DFT results

We ran r²SCAN+rVV10 on Nb3InBi [#166] and found that its magnetization M is 0.00 μB per atom. When Nb3Pd4C3 [#143] is calculated with r²SCAN, the mean atomic volume is 12.9 Å^3/atom. We ran HSE on BaHgICl [#129] and found that its calculated min. direct gap is 1.40 eV and its calculated electronic band gap Eg with SOC included is 0.72 eV. We ran UppASD on a fit to orders in HSE06 on Fe2TcO5 [#15] and found that its T_N used for spin dynamics is 834 K, its maximum spin-wave frequency at 300 K is 31.3 THz and its magnon linewidth at the top of the spin-wave spectrum (300 K) is 2.1 THz. We ran r²SCAN on the (21-30) surface of Li2NiN [#164] and found that its vacuum work function is 2.70 eV. When MoAsO4 [#33] is calculated with r²SCAN+U, the mean atomic volume is 13.1 Å^3/atom. When the (010) surface of Li5MgSbTe2 [#44] is calculated with r²SCAN+rVV10, the ionisation energy is 4.45 eV. We ran r²SCAN on chalcopyrite MgSiN2 [#122] and found that its mean atomic volume is 10.5 Å^3/atom. When Ce3EuErN5 [#2] is calculated with r²SCAN, the mean atomic volume is 15.9 Å^3/atom. We ran r²SCAN+rVV10 on CoBTe3 [#4] and found that its largest local moment is 0.94 μ_B, its magnetization is 0.00 T and its absolute DOS spin polarization at EF is 0.00 %. When Ba2MnF7 [#14] is calculated with r²SCAN+U, the mean atomic volume is 17.6 Å^3/atom. We ran r²SCAN+rVV10 on Ag2HgIn [Pmmn] and found that its magnetization M is 0.00 μB per atom. We ran r²SCAN on NiB3 [#2] and found that its ΔHf is -0.03 eV/atom. When BaU2O6 [#123] is calculated with r²SCAN+U, the largest local moment is 0.91 μ_B, the magnetization is 0.00 T and the energy by which FM order is favored over the best competing order is -12 meV per magnetic atom. We ran r²SCAN+rVV10 on VF2 [P-3m1] and found that its magnetization M is 0.00 μB per atom. We ran r²SCAN+U on Sc2O3 [#148] (ISPIN = 1) and found that its ΔHf is -3.92 eV/atom. When Sc2O3 (cubic, Ia-3) is measured, the formation enthalpy is -1908.3 kJ/mol, or -3.9556 eV/atom (298 K). When LaCo2Cu2Ag [Cmmm] is calculated with r²SCAN, the magnetization M is 0.00 μB per atom. When Sr2RhO5 [Pna21] is calculated with r²SCAN, the calculated band gap is 0.76 eV. We ran r²SCAN on Mn3Al10 [#194] and found that its μ_0M (r2SCAN) is 0.00 T. We ran r²SCAN on the (0001) surface of Hf2CdB3 [P-3m1] and found that its E_surf is 0.95 J/m². We ran the learned potential PET-MAD, at its own relaxed structure and not DFT's on Zn5In2O8 [#10] and found that its V0 (MLIP-relaxed structure) is 12.43 Å^3/atom, its MLFF-predicted E_form after MLFF relaxation is -1.686 eV/atom and its energy relative to competing phases from a machine-learning potential at its own optimized geometries is 39 meV/atom. When RbNaZn2Se3 [#19] (ISPIN = 1) is calculated with r²SCAN, the ΔHf is -1.05 eV/atom. When Y3InN4 [#166] is calculated with HSE, the calculated min. direct gap is 2.45 eV. When Th2HfO6 [#14] is calculated with HSE, the calculated min. direct gap is 6.23 eV. We ran r²SCAN on BaTi2Se5 [#8] and found that its magnetization M is 0.00 μB per atom. When V9Os3Ir2B22 [#187] is calculated with r²SCAN, the B0 is 301 GPa. We ran HSE on LiLaRe2O6 [R3] and found that its magnetization M is 0.00 μB per atom. We ran r²SCAN on CuTiTaO5 [#4] and found that its B0 is 76 GPa. When LiO3 [Cmcm] is calculated with r²SCAN+rVV10, the largest local moment is 0.29 μ_B, the magnetization is 0.00 T and the energy by which FM order is favored over the best competing order is -21 meV per magnetic atom. We ran r²SCAN+DMFT at 600 K with a fixed double counting on NaTiVN3 [#7] (double counting: fixed, bands: r2scan, kelvin: 600) and found that its magnetic-ion contribution to the states at the poorer edge of the DMFT gap (0 if there is no gap or a wide band sets it) is 0.00 %. We ran r²SCAN on CaTiRhAgBi3 [Pmm2] and found that its mean atomic volume is 25.0 Å^3/atom. We ran r²SCAN on MgTi5Cr6Ge6 [#38] and found that its B0 is 111 GPa.